Calculated properties

Y3Au4Zn2 (No. 38)
functional: r2SCAN+rVV10
volume: 20.5 Å³ per atom

P4S3 (No. 62)
functional: r2SCAN+D4
volume: 24.9 Å³ per atom

NaSH (P21/m)
functional: r²SCAN
shear modulus: 11 GPa
Young's modulus: 29 GPa

AlB2 (P6/mmm)
functional: r²SCAN
formation energy: -0.05 eV per atom
experimental value: formation enthalpy = -66.94 kJ/mol (298 K)

β′-As2Te3
functional: r2SCAN+D4
net magnetic moment: 0.00 μB per atom

CdNiP2O7 (C2)
functional: r2SCAN+U
shear modulus: 55 GPa
Young's modulus: 145 GPa

kesterite Ag2ZnSiS4(101) surface
functional: r2SCAN+rVV10
surface energy: 0.58 J/m²

Mg5OS4 (No. 119)
functional: Boltzmann equation in r2SCAN
share of the lattice thermal conductivity that is tunnelling between modes at 300 K by the Boltzmann equation in r2SCAN: 3.23 %
ratio of the lattice thermal conductivity in r2SCAN at 300 K in the best direction to that in the worst: 2.15
lattice thermal conductivity in r2SCAN at 300 K in the worst direction: 5.30 W/(m K)
mean width of the phonons, as a share of their frequency, in r2SCAN at 300 K: 1.2 %
mean lattice thermal conductivity at 300 K by the Boltzmann equation in r2SCAN: 9.37 W/(m K)

Mg2Ir2Ge (No. 71)
functional: r²SCAN
volume: 17.0 Å³ per atom

SrTeO4 (Pbcn)
functional: HSE06
calculated band gap: 4.44 eV

BaMo4(PO4)6 (No. 1)
functional: r2SCAN+U
largest atomic moment: 1.12 μB
magnetisation: 0.19 T
lead of parallel spins over the best other order: 1 meV per magnetic atom

Na3InO3 (No. 2)
functional: AMSET without the carriers' screening of phonons (r2SCAN's bands fitted to HSE06's, with spin-orbit coupling)
share of polar phonons in the pure crystal's scattering of electrons at 900 K: 100 %
ratio of the best axis's peak power factor with electrons at 900 K by AMSET to the worst axis's at that doping: 1.2
peak power factor with electrons at 900 K by AMSET along the best axis: 2.2 μW/(cm K²)
conductivity with 10¹⁹ electrons per cm³ at 900 K by AMSET: 9 S/cm
mobility with 10¹⁹ electrons per cm³ at 900 K by AMSET: 6 cm²/(V s)

wurtzite ZnS (No. 186)
functional: phonons at Γ and the response to a field (r2SCAN+rVV10)
static permittivity, as AMSET was given it: 8.3
polar phonon's effective energy: 43 meV

Ga2AlAsSe3 (Cm)
functional: HSE06
calculated band gap: 1.28 eV

tetragonal SiS2 (I-42d)
functional: r2SCAN's bands fitted to HSE06's (with spin-orbit coupling)
band gap of the bands used, in HSE06 with spin-orbit coupling: 4.27 eV

Ca3Pr3Si4 (Amm2)
functional: r²SCAN
remark: 4f moments left out
net magnetic moment: 0.00 μB per atom

Sr2Cu2In(112) surface (No. 71)
functional: r²SCAN
work function: 2.99 eV

Ag3Mo3O9(AsO4) (No. 166)
functional: HSE06
net magnetic moment: 0.00 μB per atom

InSbSe3 (No. 11)
functional: AMSET without the carriers' screening of phonons (r2SCAN's bands fitted to HSE06's, with spin-orbit coupling)
share of polar phonons in the pure crystal's scattering of electrons at 600 K: 97 %
ratio of the best axis's peak power factor with electrons at 600 K by AMSET to the worst axis's at that doping: 6.8
peak power factor with electrons at 600 K by AMSET along the best axis: 13.1 μW/(cm K²)
conductivity with 10¹⁹ electrons per cm³ at 600 K by AMSET: 80 S/cm
mobility with 10¹⁹ electrons per cm³ at 600 K by AMSET: 50 cm²/(V s)

YPt4 (No. 74)
functional: PBEsol
shear modulus: 60 GPa
Young's modulus: 164 GPa

Sr9Pb3N2(01-11) surface (No. 164)
functional: r²SCAN
work function: 2.65 eV

Zr8O3N4 (R-3m)
functional: r²SCAN
calculated band gap: 0.00 eV

Cu2HgO4 (No. 88)
functional: r²SCAN
density: 8.38 g/cm³
energy above competing phases: 0 meV/atom
cohesive energy: 3.36 eV/atom

K2Sr(SO4)2 (No. 166)
functional: PBEsol, harmonic
lowest optical phonon at Γ (negative if imaginary) by PBEsol: -43 cm⁻¹
highest phonon at Γ without the LO shift by PBEsol: 1127 cm⁻¹
lowest phonon among the waves that double the cell (negative if imaginary) by PBEsol: -52 cm⁻¹
most imaginary phonon (negative, or 0 if there is none) by PBEsol: -52 cm⁻¹
top of the phonon spectrum by PBEsol: 1178 cm⁻¹